Relaxed structures from a DFT study of randomly placed Ga atoms on W sites in W (Im-3m); 3.0 per 100 lattice sites

They can include metastable forms, forms that only their symmetry keeps from distorting, and reference structures, such as a clean host or a free molecule. Many lattices were held, and may come from another functional. Learned potentials proposed many of the starting structures, and made any amorphous part.

A periodic cell (6 Ga and 194 W atoms), relaxed in PBEsol with the lattice free:
200
Lattice="-3.1385 -6.2834 -12.5686 3.1378 -12.5664 6.2843 -14.1384 -1.5731 4.718" pbc="T T T"
W -4.716 -7.859 -10.994
W -6.284 -9.426 -9.43
W -3.14 -9.427 -9.422
W -6.28 -6.284 -9.423
W -3.134 -6.283 -9.43
W -1.574 -14.137 -7.854
W -4.713 -11 -7.855
W -1.568 -10.995 -7.866
W -7.852 -7.853 -7.857
W -4.715 -7.858 -7.856
W -1.572 -7.852 -7.851
W -10.98 -7.848 -7.859
W -4.711 -4.713 -7.853
W -7.85 -10.992 -7.831
W -14.143 -7.85 -7.842
W -6.287 -15.71 -6.278
W -3.148 -15.709 -6.284
W -12.57 -12.568 -6.274
W -9.441 -12.583 -6.301
W -6.268 -12.585 -6.295
W -3.135 -12.567 -6.281
W -15.707 -9.428 -6.275
W -12.571 -9.421 -6.307
W -9.446 -9.411 -6.292
W -6.27 -9.41 -6.3
W -3.138 -9.427 -6.281
W -12.563 -6.264 -6.275
W -9.428 -6.287 -6.28
W -6.29 -6.281 -6.281
W -3.143 -6.286 -6.281
W -7.855 -17.294 -4.725
W -4.714 -17.278 -4.71
W -1.568 -17.284 -4.713
W -14.137 -14.137 -4.704
W -10.998 -14.14 -4.72
W -7.857 -14.123 -4.712
W -4.714 -14.138 -4.715
W -1.564 -14.137 -4.708
W -14.129 -10.997 -4.703
W -10.968 -10.998 -4.704
Ga -7.86 -10.997 -4.712
W -4.745 -10.994 -4.705
W -1.579 -10.994 -4.714
W -14.132 -7.863 -4.711
W -10.997 -7.86 -4.714
W -7.856 -7.879 -4.709
W -4.71 -7.851 -4.713
W -1.569 -7.852 -4.706
W -7.849 -4.709 -4.714
W -4.712 -4.711 -4.709
W -1.568 -4.712 -4.719
W -12.57 -9.432 -3.15
W -9.444 -18.856 -3.125
W -6.275 -18.838 -3.13
W -12.565 -15.712 -3.142
W -9.424 -15.714 -3.111
W -6.288 -15.706 -3.141
W -3.149 -15.705 -3.139
W -0.007 -15.707 -3.143
W -12.569 -12.571 -3.137
W -9.439 -12.583 -3.126
W -6.27 -12.581 -3.128
W -3.143 -12.564 -3.144
W -0.008 -12.568 -3.144
W -9.438 -9.407 -3.12
W -6.266 -9.415 -3.129
W -3.135 -9.425 -3.144
W -15.706 -6.284 -3.143
W -12.564 -6.29 -3.125
W -9.426 -6.277 -3.142
W -6.289 -6.28 -3.133
W -3.149 -6.287 -3.138
W -6.287 -3.148 -3.142
W -3.151 -3.142 -3.138
W -14.14 -17.281 -1.568
W -11.009 -17.29 -1.586
W -7.843 -17.29 -1.587
W -4.713 -17.28 -1.572
W -14.136 -14.14 -1.566
W -11.008 -14.123 -1.586
W -7.839 -14.122 -1.582
W -4.711 -14.142 -1.572
W -1.576 -14.137 -1.569
W -14.134 -10.999 -1.565
W -10.994 -10.989 -1.565
W -7.856 -10.991 -1.598
W -1.567 -10.997 -1.571
W -14.133 -7.854 -1.575
W -7.857 -7.853 -1.561
W -4.715 -7.853 -1.575
W -1.577 -7.858 -1.568
W -10.992 -7.848 -1.573
W -14.13 -4.715 -1.565
W -10.992 -4.709 -1.571
W -7.858 -4.714 -1.574
W -4.711 -4.711 -1.565
W -1.546 -4.715 -1.571
W -1.565 -1.57 -1.569
W -4.715 -10.998 -1.54
W -12.564 -18.859 0.002
W -12.539 -15.714 0.006
Ga -9.423 -15.706 0
W -6.314 -15.717 -0.001
W -3.152 -15.713 0.004
W 0.001 -15.708 0.001
W -12.568 -12.566 0.005
W -9.429 -12.593 0.01
W -6.302 -12.582 -0.01
W -3.13 -12.581 -0.016
W 0.005 -12.566 -0.001
W -12.565 -9.425 0.002
W -9.43 -9.437 0.008
W -6.305 -9.408 -0.009
W -3.129 -9.406 -0.016
W 0.003 -9.429 0.001
W -12.562 -6.281 0.036
W -9.423 -6.297 0
W -6.287 -6.281 0.005
W -3.151 -6.276 0.004
W -0.017 -6.299 0.014
W -9.443 -3.159 0.01
W -6.277 -3.144 -0.011
W -3.146 -3.14 0.004
W -0.022 -3.127 0.016
W -10.991 -4.706 1.546
W -11.012 -17.3 1.586
W -7.84 -17.298 1.588
W -11.013 -14.125 1.589
W -7.84 -14.124 1.59
W -4.712 -14.109 1.575
W -1.571 -14.138 1.57
W 1.569 -14.137 1.575
W -14.134 -11.003 1.578
W -10.986 -10.998 1.575
W -7.829 -10.991 1.568
Ga -4.719 -10.995 1.573
W -1.601 -10.992 1.575
W 1.562 -10.998 1.568
W -14.153 -7.868 1.563
W -10.978 -7.876 1.557
W -7.853 -7.852 1.58
W -4.714 -7.879 1.57
W -1.571 -7.85 1.571
W -14.157 -4.699 1.561
W -7.834 -4.71 1.558
W -4.708 -4.722 1.582
W -1.575 -4.713 1.571
Ga -7.847 -1.559 1.568
W -4.732 -1.572 1.568
W -9.423 -15.71 3.121
W -6.285 -15.712 3.148
W -12.565 -12.561 3.144
W 0.001 -12.569 3.142
W -12.571 -9.403 3.147
W -9.432 -9.419 3.143
W 0.007 -9.427 3.139
Ga -12.556 -6.276 3.145
W -9.454 -6.263 3.147
W -6.297 -6.283 3.138
W -3.15 -6.277 3.139
W -0.006 -6.285 3.149
W -12.544 -3.173 3.149
W -12.571 -15.708 3.153
W -9.428 -12.567 3.151
W -6.301 -12.585 3.154
W -3.133 -12.585 3.156
W -6.304 -9.412 3.166
W -3.128 -9.409 3.162
Ga -9.438 -3.16 3.157
W -6.291 -3.156 3.152
W -10.991 -14.143 4.724
W -7.854 -14.14 4.716
W -4.716 -14.137 4.736
W -1.575 -14.136 4.71
W -10.996 -11.008 4.713
W -7.856 -10.998 4.719
W -4.716 -10.992 4.686
W -1.572 -10.992 4.718
W 1.568 -10.998 4.711
W -10.976 -7.878 4.734
W -7.849 -7.862 4.716
W -1.577 -7.855 4.711
W -4.718 -7.848 4.714
W -7.845 -4.731 4.731
W -10.997 -4.715 4.752
W -9.435 -15.709 6.281
W -9.43 -12.569 6.293
W -6.29 -12.556 6.278
W 0.002 -12.567 6.283
W 3.138 -12.564 6.282
W -3.129 -12.548 6.277
W -12.567 -9.428 6.29
W -9.422 -9.428 6.285
W -6.285 -9.425 6.301
W -12.573 -6.287 6.262
W -7.851 -14.117 7.844
W -10.997 -14.137 7.859
W -10.989 -10.998 7.859
W -7.85 -10.992 7.857
W -9.433 -12.579 9.433

A periodic cell (6 Ga and 194 W atoms), relaxed in PBEsol with the lattice free:
200
Lattice="0.0043 -6.2785 -12.5715 -12.5714 -6.2779 3.1469 -6.2858 12.5603 -6.2852" pbc="T T T"
W -6.284 6.281 -18.83
W -7.869 4.694 -17.304
W -12.566 0.009 -15.707
W -9.427 0.001 -15.709
W -12.57 3.142 -15.711
W -9.423 3.138 -15.713
W -6.278 3.168 -15.715
Ga -6.281 6.28 -15.716
W -17.264 -1.587 -14.154
W -17.267 1.589 -14.157
W -14.129 -1.568 -14.137
W -10.987 -1.567 -14.138
W -7.828 -1.569 -14.14
Ga -4.712 -1.569 -14.14
W -4.709 1.54 -14.144
W -14.134 1.575 -14.138
W -10.992 1.568 -14.14
W -7.852 1.565 -14.131
W -11.005 4.712 -14.137
W -7.87 4.695 -14.129
W -4.697 4.686 -14.121
W -15.692 -6.26 -12.573
W -12.561 -6.273 -12.565
W -6.297 -3.154 -12.552
W -3.119 -3.158 -12.557
W -15.71 -3.134 -12.562
W -12.571 -3.14 -12.563
W -9.432 -3.134 -12.552
W -15.737 0.001 -12.571
W -12.574 -0.001 -12.566
W -9.427 0.005 -12.571
W -6.296 0.013 -12.564
W -3.125 0.02 -12.551
W -15.709 3.142 -12.568
W -12.564 3.141 -12.566
W -9.421 3.142 -12.572
W -6.283 3.139 -12.575
W -9.427 6.28 -12.567
W -6.28 6.277 -12.593
W -6.282 9.418 -12.569
W -11.007 -7.853 -10.999
W -7.855 -7.85 -10.998
W -14.165 -7.845 -10.995
W -4.716 -7.843 -10.997
W -14.142 -4.706 -11.005
W -11.01 -4.722 -11.013
W -7.839 -4.719 -11.012
W -4.711 -4.703 -10.999
W -1.586 -4.691 -11.016
W -14.139 -1.57 -10.997
W -7.839 -1.553 -11.012
W -4.703 -1.568 -11.027
W -11.012 -1.547 -11.011
W -17.267 1.586 -10.981
W -14.131 1.568 -10.985
W -10.992 1.578 -10.999
W -7.851 1.573 -10.982
W -4.715 1.576 -11.002
W -14.136 4.711 -10.997
W -10.991 4.708 -10.997
W -7.85 4.706 -11.001
W -4.714 4.708 -10.988
W -7.856 7.846 -10.991
W -12.56 -9.414 -9.427
W -9.424 -9.412 -9.425
W -12.565 -6.275 -9.428
W -9.426 -6.252 -9.425
W -6.272 -6.279 -9.431
W -3.112 -6.278 -9.43
W -15.707 -3.129 -9.425
W -12.544 -3.129 -9.421
Ga -9.424 -3.132 -9.425
W -6.31 -3.142 -9.423
W -3.153 -3.136 -9.424
W -15.704 0.003 -9.429
W -12.567 0.008 -9.427
W -9.428 -0.035 -9.434
W -6.264 -0.017 -9.44
W -3.134 -0.002 -9.424
W -15.716 3.14 -9.43
W -12.58 3.141 -9.426
W -6.27 3.146 -9.442
W -9.451 3.152 -9.424
W -12.565 6.278 -9.424
W -9.426 6.286 -9.425
W -6.292 6.28 -9.432
W -6.289 9.417 -9.427
W -14.138 -7.842 -7.853
W -10.996 -7.845 -7.855
W -7.858 -7.85 -7.855
W -14.147 -4.708 -7.852
W -4.712 -4.71 -7.858
W -14.147 -1.569 -7.857
W -4.708 -1.572 -7.866
W -1.57 -1.564 -7.859
W -17.284 1.569 -7.851
W -10.99 1.562 -7.866
Ga -7.849 1.561 -7.873
W -4.734 1.569 -7.858
W -17.283 4.71 -7.854
W -14.144 4.712 -7.853
W -11.005 4.718 -7.861
W -7.835 4.711 -7.87
W -10.999 7.849 -7.856
W -7.849 7.852 -7.851
W -11.016 -4.72 -7.838
W -7.839 -4.715 -7.84
W -1.585 -4.693 -7.842
W -11.014 -1.553 -7.837
W -7.842 -1.529 -7.843
W -14.139 1.569 -7.827
W -4.705 4.708 -7.847
W -12.57 -9.443 -6.283
W -12.57 -6.282 -6.289
W -9.429 -6.28 -6.281
W -6.287 -6.276 -6.284
W -15.706 -3.145 -6.285
W -12.566 -3.138 -6.279
W -9.424 -3.137 -6.313
W -6.28 -3.14 -6.285
W -3.139 -3.137 -6.287
W -15.733 -0.014 -6.298
W -12.562 -0.011 -6.3
W -9.44 0.008 -6.272
W -6.275 -0.006 -6.274
W -3.141 0.001 -6.284
Ga -9.436 3.15 -6.264
W -3.144 3.138 -6.291
W -15.722 3.159 -6.3
W -12.531 3.153 -6.293
W -6.288 3.159 -6.274
W -15.714 6.285 -6.28
W -12.573 6.285 -6.283
W -9.429 6.26 -6.279
W -6.291 6.283 -6.287
W -9.427 9.415 -6.285
W -6.291 9.415 -6.285
W -10.997 -7.84 -4.711
W -14.147 -4.698 -4.71
W -10.999 -4.702 -4.707
W -7.857 -4.705 -4.709
W -4.713 -4.709 -4.715
W -10.997 -1.568 -4.711
W -7.859 -1.571 -4.712
W -4.721 -1.563 -4.719
W -1.572 -1.57 -4.716
W -14.135 -1.538 -4.715
W -17.26 1.571 -4.708
Ga -14.142 1.574 -4.71
W -11.034 1.566 -4.703
W -7.848 1.554 -4.715
W -4.71 1.577 -4.716
W -1.573 1.571 -4.716
W -17.286 4.712 -4.714
W -14.146 4.683 -4.706
W -11.015 4.727 -4.693
W -7.849 4.716 -4.702
W -4.713 4.709 -4.693
W -14.144 7.841 -4.709
W -7.854 7.846 -4.71
W -4.714 7.84 -4.713
W -10.997 7.857 -4.712
W -9.431 -3.134 -3.151
W -9.429 3.146 -3.151
W -3.127 3.125 -3.161
W -6.299 6.299 -3.159
W -12.57 -6.28 -3.146
W -9.422 -6.281 -3.138
W -12.575 -3.139 -3.138
W -6.287 -3.139 -3.144
W -3.143 -3.139 -3.143
W -15.733 -0.014 -3.129
W -12.553 -0.013 -3.126
W -9.421 0.007 -3.137
W -6.289 -0.001 -3.139
W -3.148 -0.003 -3.143
W -6.304 3.126 -3.149
W -15.734 3.157 -3.12
W -12.557 3.157 -3.123
W -15.712 6.286 -3.141
W -11.002 -4.707 -1.569
W -7.856 -4.706 -1.568
W -14.147 -1.567 -1.569
W -11.002 -1.562 -1.572
W -7.858 -1.562 -1.572
W -4.709 -1.565 -1.57
W -1.569 -1.569 -1.576
W -14.141 1.575 -1.59
W -11 1.575 -1.57
W -7.859 1.575 -1.576
W -4.72 1.598 -1.571
W -1.572 1.57 -1.576
W -12.573 -6.277 0.011
W -12.566 -3.132 0.003
W -9.426 -3.137 0.005
W -6.282 -3.137 0.001
W -9.429 0.005 0.001
W -6.288 -0.001 0
W -3.149 -0.005 -0.001
W -11 -4.709 1.569

A periodic cell (6 Ga and 194 W atoms), relaxed in PBEsol with the lattice free:
200
Lattice="0.0003 12.5629 6.2828 0.001 6.2807 -12.5641 -15.7005 -0.0008 0.0008" pbc="T T T"
W -12.56 6.281 -12.557
W -9.417 6.278 -12.56
W -10.99 7.846 -10.996
W -7.847 7.846 -10.997
W -14.134 7.85 -11
W -4.707 7.859 -10.989
W -1.573 7.866 -10.99
W -3.142 6.249 -9.424
W -15.698 6.283 -9.425
W -12.558 6.279 -9.419
W -9.417 6.278 -9.424
W -6.281 6.27 -9.423
W -12.562 9.419 -9.421
W -9.417 9.419 -9.419
W -6.276 9.418 -9.421
W -3.138 9.406 -9.432
W -0.001 9.417 -9.423
W -15.684 12.55 -9.407
W -3.157 12.548 -9.406
W -9.419 12.557 -9.423
W -6.286 12.565 -9.415
W -11.007 4.725 -7.869
W -7.837 4.722 -7.863
W -14.13 7.849 -7.853
W -10.99 7.851 -7.853
W -7.85 7.854 -7.851
W -1.571 7.853 -7.852
W -14.131 10.996 -7.855
W -7.847 10.995 -7.858
W -4.709 10.993 -7.856
W -7.847 14.136 -7.854
W -4.711 14.131 -7.859
W -1.568 14.134 -7.884
W -14.133 4.704 -7.848
W -4.72 4.723 -7.841
W -1.556 4.723 -7.843
W -4.711 7.855 -7.849
W -10.989 10.991 -7.847
W -1.574 10.992 -7.846
W -14.128 14.136 -7.847
W -10.988 14.131 -7.846
W -15.689 3.139 -6.28
W -12.53 3.141 -6.286
Ga -9.425 3.137 -6.275
W -6.312 3.138 -6.281
W -3.148 3.142 -6.284
W -12.565 6.28 -6.277
W -9.413 6.256 -6.282
W -6.275 6.277 -6.282
W -3.14 6.284 -6.283
W -0.001 6.279 -6.286
W -12.556 9.421 -6.279
W -9.417 9.413 -6.279
W -6.279 9.412 -6.279
W -3.139 9.423 -6.285
W -0.001 9.42 -6.282
W -12.561 12.564 -6.283
W -9.419 12.561 -6.283
W -6.28 12.562 -6.252
W -3.138 12.562 -6.279
W -0.003 12.561 -6.273
W -12.56 15.702 -6.278
W -9.419 15.702 -6.266
W -6.279 15.706 -6.288
W -3.139 15.702 -6.253
W 0.001 15.703 -6.282
W -14.131 4.707 -4.71
W -11.006 4.717 -4.694
W -7.834 4.725 -4.696
W -4.721 4.721 -4.721
W -1.552 4.727 -4.719
W -14.129 7.848 -4.706
W -7.848 7.85 -4.707
W -4.709 7.846 -4.711
W -10.987 7.857 -4.713
W -1.573 7.857 -4.7
W -14.132 10.992 -4.711
W -10.993 10.995 -4.698
W -7.865 10.976 -4.725
W -4.694 10.971 -4.726
W -1.567 10.99 -4.71
W -14.122 14.129 -4.707
W -10.993 14.133 -4.71
W -7.867 14.149 -4.727
W -4.707 14.134 -4.749
W -1.55 14.116 -4.737
W -14.122 17.269 -4.71
W -10.985 17.268 -4.723
W -7.854 17.272 -4.712
W -4.726 17.293 -4.727
W -1.553 17.291 -4.728
W -9.407 3.144 -3.173
W 0.001 6.282 -3.151
W -12.57 3.145 -3.143
W -6.248 3.137 -3.143
Ga -3.137 3.143 -3.139
W -0.031 3.141 -3.139
W -3.143 6.25 -3.147
W -12.561 6.282 -3.138
W -9.42 6.285 -3.137
W -6.28 6.288 -3.144
W -12.561 9.423 -3.142
W -9.42 9.422 -3.144
W -6.281 9.448 -3.133
W -3.138 9.42 -3.144
W 0.001 9.421 -3.144
W -12.548 12.564 -3.145
W -9.385 12.56 -3.145
Ga -6.277 12.567 -3.138
W -3.169 12.595 -3.135
W -0.005 12.558 -3.132
W -12.57 15.702 -3.142
W -9.41 15.7 -3.107
W -6.243 15.67 -3.143
Ga -3.141 15.698 -3.139
W -0.032 15.701 -3.141
W -14.124 1.572 -1.577
W -10.99 1.573 -1.568
W -7.855 1.573 -1.57
W -4.725 1.554 -1.556
W -1.553 1.554 -1.554
W -14.124 4.711 -1.572
W -10.99 4.709 -1.564
W -7.855 4.708 -1.567
W -4.728 4.726 -1.555
W -1.554 4.728 -1.554
W -10.988 7.848 -1.573
W -7.848 7.845 -1.57
W -14.129 7.852 -1.567
W -4.71 7.852 -1.572
W -14.133 10.995 -1.57
W -7.863 10.974 -1.557
W -4.691 10.975 -1.552
W -1.568 10.994 -1.573
W -14.131 14.129 -1.569
W -11.009 14.119 -1.584
W -7.85 14.136 -1.569
W -1.551 14.116 -1.558
W -1.57 7.86 -1.543
W -10.997 10.987 -1.54
W -4.709 14.132 -1.541
W -6.282 0.001 -0.003
W -12.562 3.141 -0.001
W -9.42 3.139 -0.011
W -6.28 3.141 0.003
W -3.14 3.135 -0.025
W 0 3.135 0.004
W -15.686 6.27 -0.013
W -12.556 6.278 0
W -9.419 6.278 0.001
W -6.285 6.286 -0.002
W -3.155 6.27 -0.015
W -15.69 9.44 -0.014
W -12.568 9.406 -0.011
W -9.402 9.412 -0.016
W -6.279 9.426 0.005
W -3.156 9.438 -0.014
W -12.58 12.573 -0.014
W -9.402 12.602 -0.011
W -6.27 12.561 -0.026
W -3.14 12.564 0.005
W -0.006 12.567 0.006
W -14.131 4.71 1.567
W -10.991 4.719 1.574
W -7.848 4.709 1.568
W -4.711 4.711 1.575
W -1.572 4.739 1.578
W -14.164 7.853 1.575
W -11 7.883 1.572
W -7.839 7.852 1.572
W -4.68 7.854 1.568
Ga -1.575 7.854 1.569
W -14.097 10.997 1.571
Ga -10.98 10.995 1.565
W -7.882 10.993 1.577
W -4.723 10.994 1.575
W -1.564 10.961 1.567
W -14.133 14.136 1.567
W -11.005 14.087 1.589
W -7.837 14.125 1.586
W -4.72 14.12 1.565
W -1.557 14.108 1.56
W -12.553 6.278 3.138
W -6.279 9.424 3.141
W -6.276 12.558 3.132
W -3.142 12.598 3.14
W -0.004 12.565 3.14
W -15.692 9.438 3.154
W -12.571 9.405 3.154
W -9.403 9.405 3.158
W -3.155 9.45 3.165
W -12.576 12.573 3.157
W -9.405 12.576 3.158
W -14.137 10.992 4.714
W -10.991 10.996 4.682
W -7.845 10.994 4.716
W -4.707 10.984 4.709
W -1.571 10.991 4.706
W -3.139 12.558 6.281
W 0 12.56 6.28
